Calculated properties

r2SCAN+rVV10 predicts that Hg3BiI3 [Pm, no. 6] (-4.5% uniaxial strain along [010]) has an optical reflectivity at a wavelength of 589 nm of 30.77 %, a n(589 nm) of 3.230, an extinction coefficient at 589 nm of 0.878, a n(193 nm) of 1.667 and an extinction coefficient at 193 nm of 1.690.

hybrid DFT (HSE06) gives CuAgHgSiSe2Te2 [C2, no. 5] a formation energy of -0.29 eV/atom.

DFT (r2SCAN) predicts that BiNiO3 [R3c] has a V/N of 11.3 Å3/atom.

DFT (PBEsol) predicts that MnNbZn6 [P4/mmm] (remark: without LO-TO splitting) has a highest Γ-point phonon frequency of 254 cm-1.

mBEEF predicts that RhSi [C2/m, no. 12] has a DOS within ~0.2 eV of EF of 0.196 states/eV per atom and a mean Fermi velocity ⟨vF⟩ of 4.299 10⁵ m/s.

DFT (r2SCAN) gives V4MoSi3 [I4/mcm, no. 140] a V/N of 13.3 Å3/atom.

SevenNet-l3i5 (machine-learned potential) gives Au2AlBO4 [I-4, no. 82] (remark: without LO-TO splitting) a highest Γ-point phonon frequency of 896 cm-1.

DFT (PBEsol) predicts that Hg3Zn2S5 [I-4m2, no. 119] (on the lattice of Cd3Zn2S5) has an optical transition energy (median) of 4.247 eV.